DFT results

ZnSe (P4/nmm, no. 129), biaxially strained by +3% in the (001) plane, cell otherwise fixed | PET-MAD-S 1.6+D3(BJ) (machine-learned potential) | wavenumber of the lowest-lying optical phonon at the Brillouin zone centre (negative if imaginary) 83.54 cm⁻¹
alpha-SnO, +1.5% biaxial strain parallel to (001) | PBEsol+D3(BJ) | wavenumber of the lowest-lying optical phonon at the Brillouin zone centre (negative if imaginary) 115.6 cm⁻¹
Co3Mn (Pm-3m) | GGA-PBEsol | wavenumber of the lowest-lying optical phonon at the Brillouin zone centre (negative if imaginary) 231.4 cm⁻¹
α-Co (P63/mmc, no. 194) | revPBE | wavenumber of the lowest-lying optical phonon at the Brillouin zone centre (negative if imaginary) 144.1 cm⁻¹
Ba4PbHf5O15 (P4/mmm, no. 123) | MACE-MPA-0 (machine-learned potential) | wavenumber of the lowest-lying optical phonon at the Brillouin zone centre (negative if imaginary) -73.22 cm⁻¹
rutile SnO2, uniaxial [001] strain of +0.75% | GGA-PBE | wavenumber of the lowest-lying optical phonon at the Brillouin zone centre (negative if imaginary) 111.5 cm⁻¹
β-cristobalite SiO2 (I-42d, no. 122), +0.5% biaxial strain parallel to (001) | GGA-PBE | wavenumber of the lowest-lying optical phonon at the Brillouin zone centre (negative if imaginary) 117.0 cm⁻¹ | ⟨ε∞⟩ 2.190 | mean long-wavelength refractive index 1.480 | optical birefringence (extraordinary minus ordinary) 0.001 [measured: unstrained SiO2 (amorphous): refractive index 1.46 (glass); unstrained SiO2 (phase not stated): electronic permittivity 2.3 (square of refractive index); unstrained SiO2 (quartz (amethyst), P3121): size of the birefringence 0.009 (single crystal)]
D019 Ti3Ga (P63/mmc, no. 194), uniaxial [11-20] strain of -1.5% | PET-MAD-S 1.6+D3(BJ) (machine-learned potential) | wavenumber of the lowest-lying optical phonon at the Brillouin zone centre (negative if imaginary) 147.3 cm⁻¹
SbVC2, free-standing 2D crystal, +2.4% in-plane biaxial strain | GGA-PBE | wavenumber of the lowest-lying optical phonon at the Brillouin zone centre (negative if imaginary) 100.7 cm⁻¹
Tl2TeCl6 (Fm-3m, no. 225), uniaxial [001] strain of -1% | PET-MAD-S 1.6 (machine-learned potential) | wavenumber of the lowest-lying optical phonon at the Brillouin zone centre (negative if imaginary) -43.25 cm⁻¹
ZrTa6C7 (R-3m, no. 166) | GGA-PBEsol | wavenumber of the lowest-lying optical phonon at the Brillouin zone centre (negative if imaginary) 71.87 cm⁻¹
Si3GeSn2 (Imm2) | MACE-MPA-0 (machine-learned potential) | wavenumber of the lowest-lying optical phonon at the Brillouin zone centre (negative if imaginary) 81.26 cm⁻¹
Mn2FePdNi12 (Pmmm, no. 47) | PET-OMat-S (machine-learned potential) | wavenumber of the lowest-lying optical phonon at the Brillouin zone centre (negative if imaginary) 133.1 cm⁻¹
AsPS3 (C2/m, no. 12) | PET-OMAD-S+D3(BJ) (machine-learned potential) | wavenumber of the lowest-lying optical phonon at the Brillouin zone centre (negative if imaginary) 69.27 cm⁻¹
InTe (P-6m2) | PBE+D3(BJ) | wavenumber of the lowest-lying optical phonon at the Brillouin zone centre (negative if imaginary) 19.92 cm⁻¹
alpha-LiAlO2 | CHGNet 0.3.0+D3(BJ) (machine-learned potential) | wavenumber of the lowest-lying optical phonon at the Brillouin zone centre (negative if imaginary) 282.5 cm⁻¹
Cd3ZnS3Se (R3m, no. 160), biaxially strained by +2.4% in the (10-10) plane, cell otherwise fixed | Stillinger-Weber (force field) | wavenumber of the lowest-lying optical phonon at the Brillouin zone centre (negative if imaginary) 116.3 cm⁻¹
PbBi2TiO6 (Pmm2, no. 25) | SevenNet-0 (machine-learned potential) | wavenumber of the lowest-lying optical phonon at the Brillouin zone centre (negative if imaginary) -179.1 cm⁻¹
HfN (P63/mmc, no. 194) | GGA-PBE | wavenumber of the lowest-lying optical phonon at the Brillouin zone centre (negative if imaginary) 123.9 cm⁻¹
NaCuVO4 (Cmcm) | PET-OMat-S (machine-learned potential) | wavenumber of the lowest-lying optical phonon at the Brillouin zone centre (negative if imaginary) -96.67 cm⁻¹
Cu3Co2Ni3 (P-4m2) | PET-OMat-S (machine-learned potential) | wavenumber of the lowest-lying optical phonon at the Brillouin zone centre (negative if imaginary) 134.6 cm⁻¹
KAgI2 (P-3m1, no. 164) | PET-MAD-S 1.6 (machine-learned potential) | wavenumber of the lowest-lying optical phonon at the Brillouin zone centre (negative if imaginary) 50.38 cm⁻¹
CsCl-type RuAl, +1.2% biaxial strain parallel to (001) | GGA-PBE | wavenumber of the lowest-lying optical phonon at the Brillouin zone centre (negative if imaginary) 300.2 cm⁻¹
WS3 (P4/nmm) | GGA-PBEsol | wavenumber of the lowest-lying optical phonon at the Brillouin zone centre (negative if imaginary) -90.51 cm⁻¹